formula	space group	theory	bulk modulus [GPa]
O6SrTi2Tl2	I4/mmm, tetragonal	GGA-PBEsol	57
Si3O3N2	Ima2	r²SCAN	138
AuC2Nb2STa	R3m, rhombohedral	GGA-PBEsol	206
KLiY2Ge2S6	P21/m	r²SCAN+rVV10	31
Ge5La3	P-62m, hexagonal	r²SCAN	68
GeK2Pt8	Amm2, orthorhombic	GGA-PBEsol	147
CsKN16Sc8YZr5	P2/m, monoclinic	r²SCAN	173
N18Ta35W	P1, triclinic	r²SCAN	301
Pt4TaZn3	P4/mmm, tetragonal	r²SCAN	208
As4CuInSi2	I-4, tetragonal	r²SCAN+rVV10	79
Bi6O12V	R-3, rhombohedral	r²SCAN	86
In4IrLa3	I4/mcm, tetragonal	r²SCAN	61
CoP2Ru	P63/mmc, hexagonal	r²SCAN	217
BiHf2InO8	P2, monoclinic	r²SCAN	154
GaO9V3	C2/c, monoclinic	r²SCAN	44
HgIr5Sn6	P-3m1, trigonal	r²SCAN	133